Compound; Space group; Theory; Result
CoSn3F3; Im-3; r²SCAN+rVV10; quadrupole splitting of ¹¹⁹Sn 5.14 mm/s
Bi5Sn2O12; C2/m; Meep, on r²SCAN; "wire-grid extinction ratio at 365 nm 4.5 dB; wire-grid transmittance at 365 nm 88 %"